DFT results

With r2SCAN, we obtain for an In atom (bonded to 6 O at 2.12 to 2.49 Å) in a-InGaZnO$_4$ model prepared by cooling at 3 K/ps (defect-free, quenched sample 4) (remark: such values missed their lab check, which had only other elements; a learned potential made the glass; the sign means little, as η is near 1) a ¹¹⁵In NMR quadrupolar coupling parameter C_Q of -144 MHz and an asymmetry parameter η of the electric field gradient tensor of 0.96.